Q: What does DFT-HSE06 give for Ga<sub>2</sub>Lu<sub>2</sub>SiGe<sub>3</sub>O<sub>14</sub> (C2/m) (remark: doubtful: it includes the strain energy of another functional's geometry)?
A: The mixing energy relative to Lu<sub>4</sub>SiGe<sub>3</sub>O<sub>14</sub> and Ga<sub>4</sub>SiGe<sub>3</sub>O<sub>14</sub> in the R-3m structure is -6.907 meV atom⁻¹.